Calculated properties

compound; system; method; remark; E(+3/+2) − EV, with EV of amorphous In₃GaZn₂O₈ [eV]; E(+2/+1) − EV, with EV of amorphous In₃GaZn₂O₈ [eV]
oxygen-vacancy–nitrogen complex near the interface of an amorphous HfO₂ film on amorphous In₃GaZn₂O₈; d_int = 0.5 Å (in a-In₃GaZn₂O₈, from interface #2); DFT-HSE06; "one site in one model; includes a wider rearrangement of the stack; this method missed its lab check"; 1.04; 1.19